Within transition-state theory on optB88-vdW//r2SCAN+rVV10, the reaction O-H* + Mo(NtBu)2(NMe2)2 → O-Mo(NtBu)2(NMe2)* + HNMe2 (Mo(NtBu)2(NMe2)2 = bis(tert-butylimido)bis(dimethylamido)molybdenum) at a full inhibitor layer of ethanol (bound by EtOH + OH* → C2H5O* + H2O; 5.4 per nm²), less one molecule per cell, on OH-terminated amorphous Al2O3 (7.2 OH nm⁻²) (1.11 nm² slab cell, gas phase at 10 Pa) (remark: not checked against measurements; crowded by its periodic images; from a constrained structure, not a true saddle; one patch of a glass that a learned potential made; the slab has a lower form; the top may be a constrained point on the way into the layer; with estimated vibrations) is found to have a log10 of the net rate per site in s⁻¹ at 150 °C, for this reaction in the absence of competing ones of -18.4, a log10 of the net rate per site in s⁻¹ at 250 °C, for this reaction in the absence of competing ones of -16.3 and a log10 of the net rate per site in s⁻¹ at 350 °C, for this reaction in the absence of competing ones of -14.9. Within r2SCAN meta-GGA, an O atom (bonded to 1 In and 3 Zn; 2.98 Å from the defect) at an O vacancy (charge +2; the missing O was bonded to 4 Zn; nearest metals Zn at 2.0 Å, Zn at 2.1 Å, Zn at 2.2 Å, Zn at 2.8 Å and Zn at 3.3 Å) in amorphous In-Ga-Zn oxide (In:Ga:Zn = 1:1:4) (remark: such values missed their lab check; a learned potential made the glass) is found to have a ¹⁷O NMR quadrupolar coupling parameter C_Q of 2.74 MHz and a quadrupole asymmetry parameter η of 0.60. Within transition-state theory on r2SCAN+rVV10, RuO4 adsorbed on a full inhibitor layer of trichloro(propyl)silane (bound by Si(nPr)Cl3 → SiC3H7Cl* + 2 Cl*; 1.3 per nm²), less one molecule per cell, on Ru (0001), bare (1.57 nm² slab cell, gas phase at 10 Pa) (remark: not checked against measurements; with estimated vibrations) is found to have a log10 of the equilibrium fractional coverage of the molecular (non-dissociated) precursor state at 250 °C, ignoring its reactions of 0.0. the gas-phase reaction CoCl(CO)4 → CoCl(CO)3 + CO was studied in r2SCAN-D4//PBE0-D3(BJ) (remark: this method missed its lab check; a ground state's spin is unsure), where its bond dissociation enthalpy (BDE) at 298 K equals 67.6 kJ mol⁻¹. Within RPBE//r2SCAN+rVV10, the reaction Hf-O-H* + TiCl4 → Hf-O-TiCl3* + HCl (next cycle's ligand exchange; following O-H* + HfCl4 → O-HfCl3* + HCl and then O-HfCl3* + H2O → O-HfCl2(OH)* + HCl and then O-HfCl2(OH)* + H2O → O-HfCl(OH)2* + HCl and then O-HfCl(OH)2* + H2O → O-Hf(OH)3* + HCl; the grafted Hf is bonded to one O and one OH of the surface) on α-cristobalite SiO2(101) with 4.9 single Si-OH groups per nm² (cell cross-section 1.63 nm² parallel to the surface) (remark: r2SCAN+rVV10 missed its lab check on barriers; a lower path may exist; other bonds change too) is found to have an activation energy from the start of the reaction path of 1.04 eV, an energy of the transition state above the separated reactants of 0.79 eV, a reverse barrier from the adsorbed products of 0.17 eV and an overall reaction barrier, maximum energy rise from any state to a subsequent state, including product desorption of 1.04 eV. N_i in monoclinic ZrO2 (best-case growth conditions for incorporation, μ_N = -1.03 eV with the elemental standard state as zero) was studied in r2SCAN with HSE06 band edges (remark: a lower state may be missing; not checked against measurements), where its formation energy E_f of the defect with charge +3 for a Fermi level at the top of the valence band equals 0.05 eV, its formation energy E_f of the defect with charge +2 for a Fermi level at the top of the valence band equals 1.10 eV, its formation energy E_f of the defect with charge +1 for a Fermi level at the top of the valence band equals 3.06 eV, its formation energy E_f of the defect with charge 0 for a Fermi level at the top of the valence band equals 5.44 eV, its formation energy E_f of the defect with charge -1 for a Fermi level at the top of the valence band equals 7.96 eV and its formation energy E_f of the defect with charge -2 for a Fermi level at the top of the valence band equals 12.22 eV. Within RPBE//rev-vdW-DF2, Al(C2H5)3/γ-TiAl(110) (Al-terminated) (remark: the same calculation in rev-vdW-DF2 missed its lab check; some starts fell apart, so it may be short-lived) is found to have an Ead (negative = bound) of 0.12 eV and a formation energy E_f with respect to solid aluminum and gaseous CH4 and H2 of 5.08 eV. Within DFT-LDA, SrTiO3 perovskite ((110) film clamped to the lattice of SrVO3, space group Imma, pseudocubic axes a ≤ b, single domain at 0 K and fixed strain) (remark: the same calculation in r2SCAN+rVV10 missed its lab check; functionals disagree over twofold along one direction; functionals disagree on whether it's polar; omits the quantum motion that keeps real SrTiO3 non-polar) is found to have a minimum principal static relative permittivity of 101, an intermediate principal static dielectric constant of 420 and a static relative permittivity εr (maximum principal value) of 434. adsorbed cyclo[CH(SiH2)CHCHCHCH] on the Ru/Si-terminated CsCl-type RuSi(110) surface was studied in rev-vdW-DF2 (remark: this method missed its lab check), where its ΔEf (vs. SiH4(g), CH4(g), H2(g)) equals 3.70 eV. Within HSE06 on r2SCAN geometries, an O atom (neighbours Ga at 1.85 Å (which has 4 O), Ga at 1.86 Å (5 O), Ga at 2.11 Å (6 O); 2.23 Å from the defect) at an O vacancy (charge +1; the missing O was bonded to 4 Ga; nearest metals Ga at 1.7 Å, Ga at 2.1 Å, Ga at 2.2 Å, Ga at 2.3 Å and Ga at 3.3 Å) in amorphous Ga2O3 (remark: not checked against measurements; a learned potential made the glass; this form is never the stable one in HSE06) is found to have an isotropic component of the ¹⁷O hyperfine tensor of -68.8 MHz, a smallest-magnitude ¹⁷O A-tensor principal component of -57.2 MHz, an oxygen-17 principal hyperfine parameter A of intermediate magnitude of -57.9 MHz and an oxygen-17 principal hyperfine parameter A of largest magnitude of -91.4 MHz. An O atom (bonded to 2 In, 1 Ga and 1 Zn; 2.95 Å from the defect) at an O vacancy holding one H (charge -1; as H on metal; the missing O was bonded to 3 In; nearest metals In at 1.6 Å, In at 2.1 Å, In at 2.2 Å, Ga at 2.9 Å and Ga at 3.5 Å) in non-crystalline InGaZnO4 formed by cooling at 3 kelvin per picosecond was studied in r2SCAN meta-GGA (remark: not checked against measurements; a learned potential made the glass; metals trap two of the electrons, and in HSE06 such forms are almost never as stable as charge +1; without the cell's charged background, about 0.2 eV higher per unit of positive charge; with the core hole its sign may differ), where its O 1s XPS binding energy shift (initial-state approximation) referenced to the mean of all O sites in the defect-free film equals 0.41 eV and its initial-state contribution to the O 1s binding energy shift, referenced to the same atom with no defect present equals 0.23 eV. Within DFT (PBEsol), a 3-atom Cu cluster on hydroxylated monoclinic HfO2(-111), with 2.3 terminal OH and 2.3 bridging OH per nm² (lowest-energy geometry found, no chemical reaction with the support) (remark: the same calculation in r2SCAN+rVV10 missed its lab check) is found to have an island binding energy per atom with respect to well-separated adatoms (> 0 if bound) of 1.13 eV, an energy to remove one atom from the cluster as an isolated adatom of 1.05 eV, a per-atom energy with the bulk metal as zero of 1.73 eV and an energy released per atom on forming the adsorbed cluster from free gas-phase atoms (positive if exothermic) of 2.34 eV.